Calculated properties

With AM05, we obtain for Ba2AgAuO4 [No. 12] an electron effective mass of 0.67 m_0.

With r²SCAN, we obtain for Sr2CaO3 [No. 164] an electron effective mass of 0.53 m_0.

With HSE, we obtain for FrLaO2 [No. 194] an electron effective mass of 0.46 m_0.

With GGA-PBEsol, we obtain for Cs2PbClBr5 [No. 107] (remark: doubtful: the gap is so narrow that the bands may be inverted) an electron effective mass of 0.23 m_0.

With HLE17, we obtain for LuTaN2O [No. 26] an electron effective mass of 0.81 m_0.

Calculations on CuIn3P2Se2 [No. 115] with HSE yield an electron effective mass of 0.08 m_0.

Calculations on Mg2ZnCdS4 [No. 82] with LDA+U yield an electron effective mass of 0.21 m_0.

Calculations on Cs2PdBr3Cl [Amm2] with AM05 (remark: doubtful) yield an electron effective mass of 1.36 m_0.

Calculations on Cd2Si2P3Sb [No. 5] with GGA-PBEsol yield an electron effective mass of 0.19 m_0.

Calculations on Sn3S2Se4 [No. 8] with rVV10 (remark: doubtful) yield an electron effective mass of 0.29 m_0.

Calculations on Ca2RuH6 [No. 225] with GGA-PBEsol yield an electron effective mass of 0.66 m_0.

With AK13, we obtain for SrMgO2 [No. 129] an electron effective mass of 0.70 m_0.

Calculations on BeZn3S4 [No. 156] with vdW-DF3-opt2 yield an electron effective mass of 0.20 m_0.

With r²SCAN, we obtain for NaAgAl2S4 [No. 82] an electron effective mass of 0.27 m_0.

With r²SCAN, we obtain for Zn2TiPbO6 [No. 146] an electron effective mass of 0.44 m_0.

Calculations on KRuF6 [R-3] with r²SCAN (remark: doubtful) yield an electron effective mass of 8.53 m_0.

With r²SCAN+D3(BJ), we obtain for BiSbTe2S [P2/m] an electron effective mass of 0.10 m_0.

With HSE, we obtain for MgHgTe2 [No. 122] an electron effective mass of 0.12 m_0.

With GGA-PBEsol, we obtain for Sr4NBiO [No. 107] (remark: doubtful: the gap is so narrow that the bands may be inverted) an electron effective mass of 0.08 m_0.

Calculations on Ga2I3Br [No. 5] with HSE06+D3(BJ) yield an electron effective mass of 0.33 m_0.

Calculations on LiTaPtHg [No. 216] with rSCAN yield an electron effective mass of 1.62 m_0.

Calculations on AgInI4 [No. 82] with r²SCAN yield an electron effective mass of 0.49 m_0.

Calculations on CaPbF6 [R-3] with WC yield an electron effective mass of 0.62 m_0.

Calculations on CaSiSeO6 [No. 149] with HSE yield an electron effective mass of 0.64 m_0.